Computed values

Compound  Symmetry  System  Method  Remark  Result
Rb4HfS4  I-42m  -  LDA  doubtful: it relaxed to a cell whose proportions differ from the given one's by over 8%  elastic stiffness coefficient c$_{11}$ 39.37 GPa; elastic stiffness coefficient c$_{12}$ 9.44 GPa; elastic stiffness coefficient c$_{13}$ 6.25 GPa; elastic stiffness coefficient c$_{33}$ 9.28 GPa; elastic stiffness coefficient c$_{44}$ -0.71 GPa
CuCN$_2$  No. 194  -  r2SCAN  doubtful: the cell is unstable against strain in DFT  elastic stiffness coefficient c$_{11}$ 69.35 GPa; elastic stiffness coefficient c$_{12}$ 150.9 GPa; elastic stiffness coefficient c$_{13}$ 93.38 GPa; elastic stiffness coefficient c$_{33}$ 372.3 GPa; elastic stiffness coefficient c$_{44}$ 15.81 GPa
titanium germanide TiGe$_2$  No. 139  in the unit cell of MoGe$_2$  PET-OMAD-S (machine-learned potential)  -  elastic stiffness coefficient c$_{11}$ 146.4 GPa; elastic stiffness coefficient c$_{12}$ 172.7 GPa; elastic stiffness coefficient c$_{13}$ 112.0 GPa; elastic stiffness coefficient c$_{33}$ 256.3 GPa; elastic stiffness coefficient c$_{44}$ 123.3 GPa
gold antimonide Au$_2$Sb$_3$  No. 194  -  PET-OMat-S (machine-learned potential)  -  elastic stiffness coefficient c$_{11}$ 84.72 GPa; elastic stiffness coefficient c$_{12}$ 71.89 GPa; elastic stiffness coefficient c$_{13}$ 74.27 GPa; elastic stiffness coefficient c$_{33}$ 70.04 GPa; elastic stiffness coefficient c$_{44}$ 3.53 GPa
Ga$_4$AlAsN$_6$  No. 146  -  r2SCAN  doubtful: the cell is unstable against strain in DFT  elastic stiffness coefficient c$_{11}$ 225.4 GPa; elastic stiffness coefficient c$_{12}$ 219.3 GPa; elastic stiffness coefficient c$_{13}$ 93.57 GPa; elastic stiffness coefficient c$_{33}$ 312.5 GPa; elastic stiffness coefficient c$_{44}$ 47.38 GPa
tungsten selenide W$_3$Se$_4$  No. 176  in the unit cell of Nb$_3$Se$_4$  r2SCAN  -  elastic stiffness coefficient c$_{11}$ 42.75 GPa; elastic stiffness coefficient c$_{12}$ 50.08 GPa; elastic stiffness coefficient c$_{13}$ 27.89 GPa; elastic stiffness coefficient c$_{33}$ 91.44 GPa; elastic stiffness coefficient c$_{44}$ 41.22 GPa
TeF$_6$  No. 229  under 6 GPa  r2SCAN+D3(BJ)  -  elastic stiffness coefficient c$_{11}$ 164.3 GPa; elastic stiffness coefficient c$_{12}$ 10.94 GPa; elastic stiffness coefficient c$_{44}$ -10.82 GPa
MgTi$_3$Ir$_4$ intermetallic  No. 166  -  PBEsol  doubtful: the cell is unstable against strain in DFT  elastic stiffness coefficient c$_{11}$ 277.0 GPa; elastic stiffness coefficient c$_{12}$ 215.2 GPa; elastic stiffness coefficient c$_{13}$ 137.2 GPa; elastic stiffness coefficient c$_{33}$ 360.2 GPa; elastic stiffness coefficient c$_{44}$ -56.74 GPa
Pt$_5$NiZn$_4$ intermetallic  No. 123  -  MACE-MPA-0 (machine-learned potential)  -  elastic stiffness coefficient c$_{11}$ 137.1 GPa; elastic stiffness coefficient c$_{12}$ 202.4 GPa; elastic stiffness coefficient c$_{13}$ 169.0 GPa; elastic stiffness coefficient c$_{33}$ 214.3 GPa; elastic stiffness coefficient c$_{44}$ 80.67 GPa
FePt3Cu2  P4/mmm  -  HSE06  doubtful: the cell is unstable against strain in DFT  elastic stiffness coefficient c$_{11}$ 198.7 GPa; elastic stiffness coefficient c$_{12}$ 220.6 GPa; elastic stiffness coefficient c$_{13}$ 176.5 GPa; elastic stiffness coefficient c$_{33}$ 262.8 GPa; elastic stiffness coefficient c$_{44}$ 103.8 GPa
BeSc$_2$SiN$_4$  No. 121  in the unit cell of BeAl$_2$SiN$_4$  PET-OMat-S (machine-learned potential)  -  elastic stiffness coefficient c$_{11}$ 318.3 GPa; elastic stiffness coefficient c$_{12}$ 264.0 GPa; elastic stiffness coefficient c$_{13}$ 313.3 GPa; elastic stiffness coefficient c$_{33}$ 285.5 GPa; elastic stiffness coefficient c$_{44}$ -76.04 GPa
indium sulfide InS$_2$  No. 164  -  MACE-MPA-0 (machine-learned potential)  -  elastic stiffness coefficient c$_{11}$ 71.23 GPa; elastic stiffness coefficient c$_{12}$ 30.08 GPa; elastic stiffness coefficient c$_{13}$ 13.11 GPa; elastic stiffness coefficient c$_{33}$ 63.17 GPa; elastic stiffness coefficient c$_{44}$ -12.89 GPa
Au3CoIn2  P3m1  -  PET-OMat-S (machine-learned potential)  -  elastic stiffness coefficient c$_{11}$ 77.23 GPa; elastic stiffness coefficient c$_{12}$ 79.76 GPa; elastic stiffness coefficient c$_{13}$ 91.15 GPa; elastic stiffness coefficient c$_{33}$ 149.3 GPa; elastic stiffness coefficient c$_{44}$ 28.79 GPa
WCo$_2$Ni intermetallic  No. 119  -  EAM (force field)  -  elastic stiffness coefficient c$_{11}$ 169.8 GPa; elastic stiffness coefficient c$_{12}$ 285.5 GPa; elastic stiffness coefficient c$_{13}$ 178.9 GPa; elastic stiffness coefficient c$_{33}$ 245.3 GPa; elastic stiffness coefficient c$_{44}$ 96.91 GPa
Sr$_2$AsF  No. 166  -  r2SCAN  doubtful: the cell is unstable against strain in DFT  elastic stiffness coefficient c$_{11}$ 58.64 GPa; elastic stiffness coefficient c$_{12}$ 38.14 GPa; elastic stiffness coefficient c$_{13}$ 22.39 GPa; elastic stiffness coefficient c$_{33}$ 32.32 GPa; elastic stiffness coefficient c$_{44}$ 20.78 GPa
Pt$_5$CuAl$_4$ intermetallic  No. 123  -  r2SCAN  doubtful: the cell is unstable against strain in DFT  elastic stiffness coefficient c$_{11}$ 198.5 GPa; elastic stiffness coefficient c$_{12}$ 247.8 GPa; elastic stiffness coefficient c$_{13}$ 145.0 GPa; elastic stiffness coefficient c$_{33}$ 387.5 GPa; elastic stiffness coefficient c$_{44}$ 82.80 GPa